{"compound": "rhombohedral NaAcSeTe", "space_group": "R3m, rhombohedral", "method": "PET-OMat-S (machine-learned potential)", "formation energy from the elements [eV atom⁻¹]": -1.56}
{"compound": "monoclinic In2Ge2ScGaTe6", "space_group": "C2, monoclinic", "method": "DFT-PBEsol", "formation energy from the elements [eV atom⁻¹]": -0.37}
{"compound": "tetragonal Al2CS", "space_group": "I-42d, tetragonal", "method": "hybrid DFT (HSE06)", "remark": "doubtful: it includes the strain energy of another functional's geometry", "formation energy from the elements [eV atom⁻¹]": -0.68}
{"compound": "LiNbO2", "space_group": "R3m", "method": "DFT (r2SCAN)", "formation energy from the elements [eV atom⁻¹]": -2.64}
{"compound": "InB4PSb4", "space_group": "I-4", "method": "DFT (r2SCAN)", "formation energy from the elements [eV atom⁻¹]": 0.29}
{"compound": "rhombohedral ordered Zn0.25Hg0.75S", "space_group": "R3m, rhombohedral", "method": "MACE-MPA-0 (machine-learned potential)", "formation energy from the elements [eV atom⁻¹]": -0.28}
{"compound": "Ni2AuAg3", "space_group": "P4/mmm", "method": "OFR2", "formation energy from the elements [eV atom⁻¹]": 0.19}
{"compound": "trigonal Ti2RuAl3", "space_group": "P3m1, trigonal", "method": "DFT-PBEsol", "formation energy from the elements [eV atom⁻¹]": -0.19}
{"compound": "monoclinic MgCd2Te3", "space_group": "Cc, monoclinic", "method": "DFT (LDA)", "remark": "doubtful: it includes the strain energy of another functional's geometry", "formation energy from the elements [eV atom⁻¹]": -0.51}
{"compound": "SrZn2GaSn", "space_group": "Imm2", "method": "DFT (r2SCAN)", "formation energy from the elements [eV atom⁻¹]": -0.38}
{"compound": "monoclinic In3Al3As5Sb", "space_group": "Cm, monoclinic", "method": "PET-OMAD-S (machine-learned potential)", "formation energy from the elements [eV atom⁻¹]": -0.26}
{"compound": "rhombohedral BaCuZnAl", "space_group": "R3m, rhombohedral", "method": "DFT (r2SCAN)", "formation energy from the elements [eV atom⁻¹]": -0.25}
{"compound": "Al6P2As3Sb", "space_group": "P-4m2", "method": "PET-OMAD-S+D3(BJ) (machine-learned potential)", "formation energy from the elements [eV atom⁻¹]": -0.33}
{"compound": "VMo2S5Se", "space_group": "P3m1", "method": "rVV10", "formation energy from the elements [eV atom⁻¹]": -0.91}
{"compound": "monoclinic Hf2ZrSnSe8", "space_group": "C2/m, monoclinic", "method": "hybrid DFT (HSE06)", "remark": "doubtful: it includes the strain energy of another functional's geometry", "formation energy from the elements [eV atom⁻¹]": -1.20}
{"compound": "tetragonal Cs2ZnO2", "space_group": "I4/mmm, tetragonal", "method": "PBEsol+D3(BJ)", "formation energy from the elements [eV atom⁻¹]": -1.48}
{"compound": "TiVAlN", "space_group": "P-6m2", "method": "DFT (r2SCAN)", "formation energy from the elements [eV atom⁻¹]": -1.08}
{"compound": "orthorhombic Ti4PtAg", "space_group": "Cmmm, orthorhombic", "method": "r2SCAN+rVV10", "formation energy from the elements [eV atom⁻¹]": -0.38}
{"compound": "tetragonal VPdNi2Ge2", "space_group": "P4mm, tetragonal", "method": "DFT (LDA)", "remark": "doubtful: it includes the strain energy of another functional's geometry", "formation energy from the elements [eV atom⁻¹]": -0.35}
{"compound": "monoclinic In2AlGaN3P", "space_group": "Cm, monoclinic", "method": "PET-MAD-S 1.6 (machine-learned potential)", "formation energy from the elements [eV atom⁻¹]": -0.39}
{"compound": "tetragonal Pt4Sn", "space_group": "I4/m, tetragonal", "method": "DFT (LDA)", "formation energy from the elements [eV atom⁻¹]": -0.24}
{"compound": "monoclinic TiTaAl6", "space_group": "C2/m, monoclinic", "method": "PET-OMAD-S (machine-learned potential)", "formation energy from the elements [eV atom⁻¹]": -0.36}
{"compound": "tetragonal Ga2AlP2N", "space_group": "I-4m2, tetragonal", "method": "PET-OMAD-S (machine-learned potential)", "formation energy from the elements [eV atom⁻¹]": -0.35}
{"compound": "orthorhombic V2ReCuAs2", "space_group": "Imma, orthorhombic", "method": "WC", "remark": "doubtful: it includes the strain energy of another functional's geometry", "formation energy from the elements [eV atom⁻¹]": -0.15}